## Cu7Sn2S8 (space group Amm2, No. 38)
r²SCAN results
net magnetic moment: 0.0 μB per atom

## Y2O2S (space group P63/mmc)
r²SCAN results
net magnetic moment: 0.0 μB per atom

## NdIr3B2 (space group P6/mmm)
r²SCAN results
remark: 4f moments left out
net magnetic moment: 0.0 μB per atom

## SrTi6Rh4 (space group P4/nmm, No. 129)
r²SCAN results
net magnetic moment: 0.0 μB per atom

## KZnP (space group P63/mmc, No. 194)
r2SCAN+rVV10 results
net magnetic moment: 0.0 μB per atom

## CeFe2Si2 (space group I4/mmm, No. 139)
r²SCAN results
net magnetic moment: 1.2 μB per atom

## Ra2Pd3Tl (space group Cm, No. 8)
r²SCAN results
net magnetic moment: 0.0 μB per atom

## BiAl3O6 (space group P-3, No. 147)
r2SCAN+D4 results
net magnetic moment: 0.0 μB per atom

## half-Heusler ZrPdBi
r2SCAN+rVV10 results
net magnetic moment: 0.0 μB per atom

## Rb2SrCl4 (space group C2, No. 5)
r²SCAN results
net magnetic moment: 0.0 μB per atom

## PbZn4Cl12 (space group P312, No. 149)
rev-vdW-DF2 results
net magnetic moment: 0.0 μB per atom

## Hg(HF)(AsF6)2 (space group P21/c, No. 14)
r²SCAN results
net magnetic moment: 0.0 μB per atom

## ThGeTe (space group I4/mmm, No. 139)
PBEsol results
net magnetic moment: 0.0 μB per atom

## TiTc (space group Pm-3m, No. 221)
PBE results
net magnetic moment: 0.0 μB per atom

## tetragonal Pt2Si
r2SCAN+rVV10 results
net magnetic moment: 0.0 μB per atom

## CsYAu4 (space group P6/mmm)
r²SCAN results
net magnetic moment: 0.0 μB per atom

## CoCuGe (space group P4/nmm)
r²SCAN results
net magnetic moment: 0.0 μB per atom

## NiZrS2 (space group P2/m)
r²SCAN results
net magnetic moment: 0.0 μB per atom

## MgAu2I4 (space group I41/a, No. 88)
r2SCAN+rVV10 results
net magnetic moment: 0.0 μB per atom

## LaNi2Si2 (space group P4/nmm, No. 129)
r2SCAN+rVV10 results
net magnetic moment: 0.0 μB per atom

## Er2NiSn6 (space group Cmmm, No. 65)
LDA results
remark: 4f moments left out
net magnetic moment: 0.0 μB per atom

## La3BiO4I4 (space group P4mm, No. 99)
r²SCAN results
net magnetic moment: 0.0 μB per atom

## MgAl2SiO6 (space group R3, No. 146)
r²SCAN results
net magnetic moment: 0.0 μB per atom

## alpha-SrBr2
r2SCAN+rVV10 results
net magnetic moment: 0.0 μB per atom